First-principles data

[HSE] ordered Rb0.5Na0.5SmO2 [P6_3/mmc] (remark: 4f levels left out): theoretical energy band gap = 5.37 eV
[r2SCAN+rVV10] Mg2Cd5Sb2Te4 [C2/c], (016) surface (remark: perhaps lowered by a distortion): surface energy γ = 0.42 J/m^2
[r2SCAN+rVV10] AuCs2 [P6_3/mmc], (10-15) surface: surface energy γ = 0.11 J/m^2
[r²SCAN] AlRe5WV3 [I4/mmm], (114) surface: surface energy γ = 3.65 J/m^2